{"formula": "reaction Rh(acac)(cod)* + O* → Rh(acac)* + cyclo[CH(O)CH2CH2CHCHCH2CH2CH]* on Rh(111)", "case": "acac: acetylacetonate, cod: 1,5-cyclooctadiene", "xc": "optB88-vdW//rev-vdW-DF2", "remark": "the same calculation in rev-vdW-DF2 missed its lab check; the path may rise further; only an estimate, as no saddle converged", "activation energy Ea (reference: reactants adsorbed separately) [eV]": 2.53}
{"formula": "CH₃CH* + O* → CH₃C* + OH* on Ru(101̄5)", "xc": "optB88-vdW//rev-vdW-DF2", "remark": "the same calculation in rev-vdW-DF2 missed its lab check", "activation energy Ea (reference: reactants adsorbed separately) [eV]": 1.53}
{"formula": "CH₂CHCH* + O* → CHCHCH* + OH* on Co(0001)", "xc": "r2SCAN+rVV10//rev-vdW-DF2", "remark": "the same calculation in rev-vdW-DF2 missed its lab check", "activation energy Ea (reference: reactants adsorbed separately) [eV]": 1.11}
{"formula": "step RhF* + H* → Rh* + HF* on the Al/Rh-terminated RhAl(110) surface", "xc": "RPBE//rev-vdW-DF2", "remark": "the saddle is only one stage's, and another may be higher; DFT didn't follow the whole path", "activation energy Ea (reference: reactants adsorbed separately) [eV]": 0.66}
{"formula": "step AlCl(ad) + H(ad) → HCl(ad) + Al(ad) on the Cu (111) facet", "xc": "rev-vdW-DF2", "remark": "this method missed its lab check; only an estimate, as no saddle converged; the top lies below the separated reactants or products", "activation energy Ea (reference: reactants adsorbed separately) [eV]": 1.93}
{"formula": "surface reaction Zn(C₂H₅)₂F(ads) + MoF₅(ads) → Mo(C₂H₅)F₅(ads) + Zn(C₂H₅)F(ads) on Mo(110)", "xc": "rev-vdW-DF2", "remark": "this method missed its lab check; a bond is so stretched that an adsorbate may be little more than its pieces; the barrier may be far too high, as the path may not begin at the reactant's lowest pose; only an estimate, as no saddle converged; a reactant or product has no intact minimum", "activation energy Ea (reference: reactants adsorbed separately) [eV]": 0.91}
{"formula": "SiH₄* + Cl* → SiH₃* + HCl* over the Ni-terminated δ-Ni₂Si (100) surface (cell axes b < a < c)", "xc": "rev-vdW-DF2", "remark": "this method missed its lab check", "activation energy Ea (reference: reactants adsorbed separately) [eV]": 1.02}
{"formula": "reaction Ti(N(CH3)2)2Cl* + Al(CH3)2Cl2* → Ti(N(CH3)2)2(CH3)Cl* + Al(CH3)Cl2* on Al-terminated γ-TiAl(110)", "xc": "rev-vdW-DF2", "remark": "this method missed its lab check; the program warned about an electronic state; close to its periodic image, so may depend on the cell's size; only an estimate, as no saddle converged", "activation energy Ea (reference: reactants adsorbed separately) [eV]": 1.11}
{"formula": "step in which adsorbed RuCl₄ and adsorbed AlH₂ react to give adsorbed AlH₂Cl and adsorbed RuCl₃ on Al-terminated RuAl(100)", "xc": "r2SCAN+rVV10//rev-vdW-DF2", "remark": "the same calculation in rev-vdW-DF2 missed its lab check", "activation energy Ea (reference: reactants adsorbed separately) [eV]": 0.77}
{"formula": "conversion of adsorbed ScHBr₂ and adsorbed hydrogen into adsorbed ScBr₂ and adsorbed H₂ on Al/Sc-terminated Al₃Sc(111)", "xc": "RPBE//rev-vdW-DF2", "remark": "the saddle is only one stage's, and another may be higher; DFT didn't follow the whole path", "activation energy Ea (reference: reactants adsorbed separately) [eV]": 0.84}
{"formula": "reaction Co(EtCp)* + H* → Co* + EtCpH* on Si-terminated CoSi2(111)", "case": "EtCpH: 1-ethylcyclopentadiene", "xc": "RPBE//rev-vdW-DF2", "remark": "the saddle is only one stage's, and another may be higher; DFT didn't follow the whole path; the saddle is mainly another motion than the bond's breaking", "activation energy Ea (reference: reactants adsorbed separately) [eV]": 1.71}
{"formula": "step from cyclo[CCH₂CH₂CHCHCH₂CH₂CH]* and O* (initial state) to cyclo[CCH₂CH₂CHCCH₂CH₂CH]* and OH* (final state) on the Ir(111) facet", "xc": "rev-vdW-DF2", "remark": "this method missed its lab check", "activation energy Ea (reference: reactants adsorbed separately) [eV]": 1.23}
{"formula": "CCHCHC* + O* → CCHCC* + OH* on W(110)", "xc": "r2SCAN+rVV10//rev-vdW-DF2", "remark": "the same calculation in rev-vdW-DF2 missed its lab check", "activation energy Ea (reference: reactants adsorbed separately) [eV]": 2.50}
{"formula": "step in which adsorbed MoI₄ and adsorbed SiCl₃ react to give adsorbed MoI₃ and adsorbed SiCl₃I on Si-terminated Mo₃Si(110)", "xc": "rev-vdW-DF2", "remark": "this method missed its lab check", "activation energy Ea (reference: reactants adsorbed separately) [eV]": 0.72}
{"formula": "HCl* + O* → OH* + Cl* on an Si-terminated tetragonal-phase MoSi₂(112) slab", "xc": "optB88-vdW//rev-vdW-DF2", "remark": "the same calculation in rev-vdW-DF2 missed its lab check; the surface itself rearranges; the top lies below the separated reactants or products", "activation energy Ea (reference: reactants adsorbed separately) [eV]": -0.01}